Simulation summary

Task: estimate the r2SCAN meta-GGA result for barium strontium hafnium oxide (Ba3SrHf4O12) (Amm2, no. 38) ((001)-plane biaxial strain: +3.6%, cell clamped out of plane) (remark: doubtful).
Answer: strain energy per atom 40.96 meV atom⁻¹ and mean in-plane stress σ∥ (positive = tensile) 11.88 GPa